Computed values

With DFT (r2SCAN), we obtain for HfZrRe₄ [P3̄m1, #164] a crystallographic density Dx of 16.29 g/cm³, an energy relative to competing phases of 0 meV atom⁻¹, a cohesive energy (E_coh) of 7.46 eV/atom and a Fermi-level density of states of 0.71 per eV per atom.
With DFT-PBE, we obtain for YbPt₃ [Pm3̄m, #221] a net magnetization of 0.17 μB/atom.